formula, symmetry, functional, remark, computed energy depth to which empty surface states extend into the bandgap [eV], computed intrusion of filled surface bands into the bulk gap [eV], computed part of the energy gap E_g taken up by surface states [eV]
monoclinic BeGeAsP, Cc, a search for surface states (r2SCAN), may differ on a face or cut of like energy, 0.42, 0.00, 0.42